Calculated properties

crystal	system	method	result
bare 4H-SiC(11-20)	recoil ejection of C from the surface, outermost surface C, 3-fold coordinated to Si, one run after a 10.97 eV kick straight out along the normal, lateral cell area 1.07 nm², 0 K	r2SCAN molecular dynamics	restoring force on C at 55.41 fs 0.47 eV/Å
bare WC(0001), ending in W	recoil ejection of C from the surface, C sitting 1.35 Å below the top atom, 6-fold coordinated to substrate W, one run after a 12.58 eV kick straight out along the normal, lateral cell area 0.88 nm², 0 K	r2SCAN molecular dynamics	restoring force on C at 3.9 fs 8.21 eV/Å; restoring force on C at 8.64 fs 6.31 eV/Å; restoring force on C at 13.6 fs -3.82 eV/Å; restoring force on C at 18.96 fs -3.90 eV/Å; restoring force on C at 22.82 fs 2.54 eV/Å; restoring force on C at 27.75 fs 5.13 eV/Å